cubic K2RhInH6 (space group Fm-3m, no. 225), temperature: 300, doping: 20 by r2SCAN's bands with HSE06's correction to the gap (with spin-orbit coupling) → computed bandgap including spin-orbit coupling (negative if the bands overlap) 0.85 eV
zinc-blende mercury(II) selenide (space group F-43m, no. 216), temperature: 300, doping: 20 by PBEsol → computed bandgap including spin-orbit coupling (negative if the bands overlap) 0.00 eV